First-principles data

orthorhombic MgZrSb2 (space group Imm2, #44) by r2SCAN+rVV10 → Mg-site Vzz -0.94 ×10²¹ V/m², (Vxx − Vyy)/Vzz at the Mg site 0.73, unsigned quadrupole coupling constant (QCC) of Mg 4.51 MHz, highest pure quadrupole resonance frequency of magnesium 1.25 MHz, Zr-site Vzz -5.13 ×10²¹ V/m², (Vxx − Vyy)/Vzz at the Zr site 0.45